Calculated properties

| Compound | Space group | Method | a-axis lattice constant [angstrom] | Cell length c [angstrom] | Density [g/cm3] | Mean distance to the closest neighbouring atom [angstrom] | Minimum distance between any two atoms [angstrom] |
|---|---|---|---|---|---|---|---|
| tetragonal ZrTi2In5 | I4/mmm, No. 139 | r²SCAN | 4.287 | 17.92 | 7.673 | 2.944 | 2.915 |